With r²SCAN+U, we obtain for CrMoO4 in Cmmm an energy above hull of 0.0 meV/atom and a density of 5.54 g/cm³.